compound; case; method; remark; min. d(S–Mo), adsorbate S to surface Mo [angstrom]; min. d(O–Mo), adsorbate O to surface Mo [angstrom]; largest change in d(S–O) from the free to the adsorbed molecule [angstrom]
SO2(ads) on clean Mo(110); coverage 0.89 × 10¹⁴ cm⁻², molecular state; r2SCAN+rVV10; at best metastable, as a reacted form is lower in r2SCAN+rVV10; 2.41; 2.11; 0.222